Computed values

Within r2SCAN-D4//rev-vdW-DF2, solid Pd(C7H5O2)2 (C7H5O2 has SMILES O=c1cccccc1[O-]) (molecular crystal, space group P21/c, Z = 4 in the primitive cell) (remark: the same calculation in rev-vdW-DF2 missed its lab check on differences between like compounds) is found to have a magnitude of the static lattice energy (vibrations neglected) of 155.5 kJ/mol, a latent heat of sublimation at 298 K of 150.6 kJ/mol and a static sublimation energy (D4 dispersion term only) of 83.1 kJ/mol.

Within r2SCAN-D4//rev-vdW-DF2, solid Cr(C12H20N)2 (C12H20N has SMILES CC(C)(C)c1ccc(C(C)(C)C)[n-]1) (molecular crystal, space group P-421c, Z = 4 in the primitive cell) (remark: the same calculation in rev-vdW-DF2 missed its lab check on differences between like compounds) is found to have a magnitude of the static lattice energy (vibrations neglected) of 113.8 kJ/mol, a latent heat of sublimation at 298 K, estimated by subtracting 2RT from the static energy of 108.8 kJ/mol and a static sublimation energy (D4 dispersion term only) of 83.9 kJ/mol.

Within rev-vdW-DF2, solid Mn(C7H11)(PMe3)(CO)2 (C7H11 has SMILES C=C(C)[CH-]C(=C)C) (crystal of discrete molecules packed in Pnma, primitive cell of 4 f.u.) (remark: this method missed its lab check on differences between like compounds; this functional's sublimation energies depend on the pseudopotentials) is found to have a magnitude of the static lattice energy (vibrations neglected) of 112.7 kJ/mol, a latent heat of sublimation at 298 K of 106.5 kJ/mol, a ΔE (crystal → unrelaxed gas-phase molecules) of 115.5 kJ/mol and a single-molecule energy change on optimisation in vacuo from the solid-state geometry of -2.8 kJ/mol.

solid Re(C7H11)(CO)3 (C7H11 has SMILES C=C(C)[CH-]C(=C)C) (hypothetical molecular crystal isostructural with its manganese counterpart, space group P21/m, 2 formula units per primitive cell) was studied in r2SCAN-D4//rev-vdW-DF2 (remark: the same calculation in rev-vdW-DF2 missed its lab check on differences between like compounds), where its magnitude of the static lattice energy (vibrations neglected) equals 90.9 kJ/mol, its latent heat of sublimation at 298 K equals 85.7 kJ/mol and its static sublimation energy (D4 dispersion term only) equals 52.8 kJ/mol.